crystal & case & functional & remark & result \\
\hline
α-cristobalite SiO2(101) with 4.9 single silanols per nm² & reaction O-SiH2(NEt2)* + H → O-SiH(NEt2)* + H2 (hydrogen abstraction by a radical; following O-H* + SiH2(NEt2)2 → O-SiH2(NEt2)* + HNEt2; the grafted Si is bonded to one O of the surface), 1.63 nm² cell & HSE06-D3(BJ)//r2SCAN+rVV10 & not checked against measurements & adsorption energy of the reactant before it reacts (negative values mean binding) -0.02 eV; reaction energy from separated reactants to separated products -0.50 eV; E(adsorbed products) − E(separated reactants), before desorption -0.57 eV; desorption energy of the gas-phase product 0.07 eV \\
clean Si(001)-(2×1) & reaction SnCl2(g) → SnCl2* (addition to dangling bonds; the Sn atom bridges the two sites) at neighbouring atoms of two dimers in one row (bare Ge and bare Ge), surface cell area 2.36 nm² & RPBE//r2SCAN+rVV10 & not checked against measurements; one of the step's bonds has already formed & adsorption energy of the reactant before it reacts (negative values mean binding) -1.31 eV \\
otherwise H-terminated Si(001)-(2×1) & reaction Si2H6(g) → SiH3* + SiH3* (dissociative adsorption; SiH3 goes to the Si atom and SiH3 to the Ga atom) at the two atoms of one dimer (bare Si and bare Ga), surface cell area 2.36 nm² & HSE06-D3(BJ)//r2SCAN+rVV10 with a ωB97M-V cluster correction & not checked against measurements & adsorption energy of the reactant before it reacts (negative values mean binding) -0.50 eV \\
Si(111), with one H on each top Si atom & etch step (*Si)SiH2Cl + H(g) → *Si• + SiH3Cl(g) (H• breaking the last Si-Si back bond), 1.15 nm² cell & rev-vdW-DF2//r2SCAN+rVV10 & not checked against measurements & ΔE_ads before reaction (negative if bound) -0.04 eV; reaction energy from the separated reactants to the separated products -1.01 eV; energy of the adsorbed products relative to the separated reactants, before desorption -1.28 eV; desorption energy of the volatile product 0.27 eV \\
otherwise H-covered Si(001)-2×1, with one C atom in the nearest like top site that isn't bonded to the site & reaction Ge2H6(g) → GeH3* + GeH3* (dissociative adsorption) at the two atoms of one dimer (bare Si and bare Si), 2.36 nm² cell & rev-vdW-DF2//r2SCAN+rVV10 & not checked against measurements & adsorption energy of the reactant before it reacts (negative values mean binding) -0.45 eV; E(product, best site found) − E(separated reactants) -2.46 eV \\
β-Si3N4(0001) with 6.0 NH2 and 6.0 NH per nm² & reaction N-H* + SiH2(NEt2)2 → N-SiH(NEt2)2* + H2 (first ligand exchange), 1.50 nm² cell & HSE06-D3(BJ)//r2SCAN+rVV10 & not checked against measurements & ΔE_ads of the pre-reaction complex (negative when bound) -0.77 eV; reaction energy from separated reactants to separated products -0.99 eV; reaction energy ΔE at the best site sampled, with reactants and products at infinite separation -1.20 eV; energy of reaction with all products still adsorbed, relative to the isolated reactants -1.06 eV; E_des of the gas-phase product 0.08 eV \\
(2×1)-reconstructed Ge(100) surface with each dimer atom capped by a single Cl & etch step (*Ge)2(*GeCl)GeCl + H2O(g) → (*Ge)2GeCl(OH) + *GeHCl (H2O breaking the Ge-Ge dimer bond), 1.28 nm² supercell & r2SCAN+rVV10 & not checked against measurements & ΔE_ads prior to reaction (< 0 when bound) -0.41 eV; product energy relative to the separated reactants 0.55 eV; E(product) − E(separated reactants) at the best site found 0.42 eV \\
clean GaAs(110) & reaction Mg(C5H5)2(g) → MgC5H5* + C5H5* (dissociative adsorption; MgC5H5 goes to the As atom and C5H5 to the Ga atom) at two bonded surface atoms (bare Ga and bare As), 1.35 nm² cell & rev-vdW-DF2//r2SCAN+rVV10 & not checked against measurements & adsorption energy of the reactant before it reacts (negative values mean binding) -0.66 eV; reaction energy from separated reactants to product -0.55 eV \\
fluorinated bixbyite Y2O3(111), with 3.1 F per nm² & ligand transfer F* + Si(CH3)4 → CH3* + SiF(CH3)3, which hands CH3 to a top Y atom (originally bonded to 3 O and 3 F), 1.94 nm² cell & rev-vdW-DF2//r2SCAN+rVV10 & not checked against measurements & ΔE_ads before reaction (negative if bound) -0.38 eV; reaction energy from the separated reactants to the separated products 1.39 eV; energy of the adsorbed products relative to the separated reactants, before desorption 0.50 eV; desorption energy of the volatile product 0.89 eV \\
clean Si(001)-2×1 with a single Sn atom immediately beneath the site & reaction GeH4(g) → GeH3* + H* (dissociative adsorption) at the two atoms of one dimer (bare Si and bare Si), surface cell area 2.36 nm² & rev-vdW-DF2//r2SCAN+rVV10 & not checked against measurements & adsorption energy of the reactant before it reacts (negative values mean binding) -0.36 eV; reaction energy from separated reactants to product -2.14 eV \\
bare amorphous HfO2 & etch step CF4(g) → CF3 (on 1 O) + F (on 1 Hf) (CF4 breaking its C-F bond), 1.19 nm² cell & RPBE//r2SCAN+rVV10 & not checked against measurements; one patch of a glass that a learned potential made & ΔE_ads before reaction (negative if bound) 0.27 eV; reaction energy relative to the separated reactants -1.02 eV \\
(0001) surface of fluorinated α-Al2O3, 15.3 F atoms/nm² & ligand transfer F* + Si(CH3)4 → CH3* + SiF(CH3)3, which hands CH3 to a top Al atom (originally bonded to 3 O and 3 F), surface unit cell of 1.37 nm² & r2SCAN+rVV10 & not checked against measurements & ΔE_ads before reaction (negative if bound) -0.27 eV; reaction energy from the separated reactants to the separated products, in the surface's lowest form found 1.32 eV \\